DFT results

We ran MACE-MPA-0+D3(BJ) (machine-learned potential) on InGaSeTe (P-6m2, no. 187) and found that its GH is 14.46 GPa, its E_VRH is 37.02 GPa, its C11 is 54.97 GPa, its C12 is 20.71 GPa, its C13 is 13.66 GPa and its C33 is 48.08 GPa. We ran LDA on AgCuSn (P3m1) and found that its average DOS within approximately ±0.2 eV of the Fermi level is 0.323 states/eV per atom. We ran PBE on rock-salt HfN (Fm-3m) (-1% uniaxial strain along [001]) and found that its calculated density is 13.81 g/cm^3, its mean distance to the closest neighbouring atom is 2.245 Å, its min. Hf–1NN distance is 2.245 Å, its longest Hf bond length in the first coordination shell is 2.271 Å and its ⟨ε⊥⟩ is 0.162 %. When unstrained HfN (Fm-3m) is measured, the density is 14 g/cm³ (theoretical density). When Ga2BiI (P3m1, no. 156) is calculated with rVV10, the average DOS within approximately ±0.4 eV of the Fermi level is 0.348 states/eV per atom. We ran PBEsol on ZrSnSe4 (I-4, no. 82) (remark: doubtful) and found that its reciprocal of the direction-averaged inverse hole effective mass is 0.644 m₀. When K5AuAs2 (P63/mmc) is calculated with HSE06@PBE, the calculated bandgap is 1.02 eV. When alpha-tin (Fd-3m, no. 227) (+1% equibiaxial strain in (111), other strain components zero) is calculated with r2SCAN, the average DOS within approximately ±0.2 eV of the Fermi level is 0.024 states/eV per atom. When ZrSi5N8 (I-4, no. 82) (+0.75% biaxial strain parallel to (001)) is calculated with LDA, the strain energy per atom is 0.940 meV per atom and the mean in-plane stress (negative in compression) is 2.002 GPa.